Formula, Space group, Case, Theory, Remark, Result
Y3Pd3Zn2Cd, Amm2, -, r²SCAN, -, N(E) within ~0.2 eV of EF 0.673 states/eV per atom
CsCl-type PdAl, -, -0.8% isotropic strain within the (001) plane, HSE06, "doubtful: the k-mesh, or the interpolation on it, may be too coarse", atomic volume 14.2 Å3/atom
wurtzite AlP, P63mc, -1.5% biaxial strain in the (0001) plane, GLLB-SC, -, harmonic mean of the directional hole effective masses 0.491 m0
trigonal ZrTi2Pt3Si3, P3m1, -, PET-OMat-S+D3(BJ) (machine-learned potential), -, K0 172 GPa